Q: What does r²SCAN+rVV10 give for Ta2SiO7 (C2)?
A: The volume is 12.0 Å3/atom.

Task: estimate the DFT (r2SCAN) result for Mn3NbHfGe (P63mc).
Answer: bulk modulus B 113 GPa

Q: What does DFT (r2SCAN) give for HfMnGe (P-62m)?
A: The magnetic moment per atom is 0.94 μ_B/atom.

Q: What does DFT (r2SCAN) give for AlFe2Li (I4/mmm)?
A: The modulus of rigidity is 40 GPa and the modulus of elasticity is 106 GPa.